Sn₃Ge₂SiN₈ [C2/m], Sb at the Sn position (Sb_Sn) (6-fold site), 1-in-6 replacement by DFT-PBEsol -> computed maximum bandgap in the neighbourhood of the Fermi energy 0.954 eV, computed HOMO-LUMO energy gap ΔEHL 0.000 eV
ordered Cs₀.₅Li₀.₅Br [P4/nmm] by DFT-r2SCAN -> computed maximum bandgap in the neighbourhood of the Fermi energy 4.807 eV, computed HOMO-LUMO energy gap ΔEHL 4.807 eV
SnSi₅C₆ [P3m1] by DFT-r2SCAN -> computed maximum bandgap in the neighbourhood of the Fermi energy 1.247 eV, computed HOMO-LUMO energy gap ΔEHL 1.247 eV
magnesium titanate (MgTiO₃), neutral antisite Ti on the Mg sublattice (Ti_Mg) in a sheet, 30-atom supercell by r2SCAN+D3(BJ)-ATM -> computed maximum bandgap in the neighbourhood of the Fermi energy 2.427 eV, computed HOMO-LUMO energy gap ΔEHL 0.000 eV
LuSH [P4/nmm], neutral S vacancy defect (v_S), 24-atom supercell by WC -> computed maximum bandgap in the neighbourhood of the Fermi energy 0.683 eV, computed HOMO-LUMO energy gap ΔEHL 0.000 eV
Pb4Zn2SeTe5 [Pm] by DFT-r2SCAN -> computed maximum bandgap in the neighbourhood of the Fermi energy 0.813 eV, computed HOMO-LUMO energy gap ΔEHL 0.813 eV
Si2N2O [Cmc21], Sb substituting for Si, 1 in 12 by DFT-PBE -> computed maximum bandgap in the neighbourhood of the Fermi energy 2.190 eV, computed HOMO-LUMO energy gap ΔEHL 0.657 eV
ScInAl2O6 [R3] by DFT-PBEsol -> computed maximum bandgap in the neighbourhood of the Fermi energy 3.714 eV, computed HOMO-LUMO energy gap ΔEHL 3.714 eV
Ga₃Al₂P₂As₃ [R3m] by DFT-r2SCAN -> computed maximum bandgap in the neighbourhood of the Fermi energy 1.433 eV, computed HOMO-LUMO energy gap ΔEHL 1.433 eV
MnZn₂Te₃ [Cm], Cl at the Te position (Cl_Te) (next to 2 Mn and 2 Zn), 1-in-18 replacement by DFT-r2SCAN -> computed maximum bandgap in the neighbourhood of the Fermi energy 1.840 eV, computed HOMO-LUMO energy gap ΔEHL 0.000 eV
La2GaAlO6 [R-3], Ba substituting for La, 1 in 6 by DFT-PBE -> computed maximum bandgap in the neighbourhood of the Fermi energy 4.245 eV, computed HOMO-LUMO energy gap ΔEHL 0.000 eV
calcite lutetium borate [R3̄c], Si at the B position (Si_B), 1-in-6 replacement by DFT-PBE -> computed maximum bandgap in the neighbourhood of the Fermi energy 2.689 eV
CdZnP2S6 [C2], neutral S interstitial, 30-atom cell by PBE+D3(BJ) -> computed maximum bandgap in the neighbourhood of the Fermi energy 1.607 eV, computed HOMO-LUMO energy gap ΔEHL 1.607 eV
Ti₃SnS₈, two-dimensional structure by DFT-HSE06 -> computed maximum bandgap in the neighbourhood of the Fermi energy 0.608 eV, computed HOMO-LUMO energy gap ΔEHL 0.608 eV
PbCdSeTe [R3m], (0001) biaxial strain, ε∥ = -0.5% by DFT-r2SCAN -> computed maximum bandgap in the neighbourhood of the Fermi energy 0.363 eV, computed HOMO-LUMO energy gap ΔEHL 0.363 eV
lanthanum zirconate pyrochlore by HSE06@PBE -> computed maximum bandgap in the neighbourhood of the Fermi energy 5.714 eV, computed HOMO-LUMO energy gap ΔEHL 5.714 eV
barium manganate(V) (Ba₃Mn₂O₈) [R3̄m], W at the Mn position (W_Mn), 1-in-4 replacement by DFT-PBEsol -> computed maximum bandgap in the neighbourhood of the Fermi energy 1.361 eV, computed HOMO-LUMO energy gap ΔEHL 0.000 eV
MoPO₅ [P4/n], neutral Mo vacancy defect (v_Mo), 28-atom supercell by DFT-r2SCAN -> computed maximum bandgap in the neighbourhood of the Fermi energy 1.256 eV, computed HOMO-LUMO energy gap ΔEHL 1.256 eV
ordered AlP₀.₂₅As₀.₇₅ [Amm2], neutral Cu interstitial (Cuᵢ), 32-atom supercell by PBEsol+D3(BJ) -> computed maximum bandgap in the neighbourhood of the Fermi energy 1.097 eV, computed HOMO-LUMO energy gap ΔEHL 0.000 eV
MgCdZn₂O₄ [Pm] by r2SCAN+rVV10 -> computed maximum bandgap in the neighbourhood of the Fermi energy 1.142 eV, computed HOMO-LUMO energy gap ΔEHL 1.142 eV
Al₂GaP₃ [P3m1], Pb at the Al position (Pb_Al) (site 2 of 2), 1-in-8 replacement by DFT-PBE (remark: doubtful: the moment doesn't fit the electron count, so bands are partly filled on this k-mesh) -> computed maximum bandgap in the neighbourhood of the Fermi energy 0.528 eV, computed HOMO-LUMO energy gap ΔEHL 0.000 eV
ordered MoS₀.₂₅Se₁.₇₅ [Pm], Sb at the Se position (Sb_Se) (site 5 of 7), 1-in-14 replacement by HSE03 -> computed maximum bandgap in the neighbourhood of the Fermi energy 0.992 eV, computed HOMO-LUMO energy gap ΔEHL 0.000 eV
Sc₂InN₃ [C2/m], C at the N position (C_N) (site 4 of 4), C doping level: 8.33% by LAK -> computed maximum bandgap in the neighbourhood of the Fermi energy 0.834 eV, computed HOMO-LUMO energy gap ΔEHL 0.000 eV
Cd₃Se₂Te [P3m1] by HSE03 -> computed maximum bandgap in the neighbourhood of the Fermi energy 0.785 eV, computed HOMO-LUMO energy gap ΔEHL 0.785 eV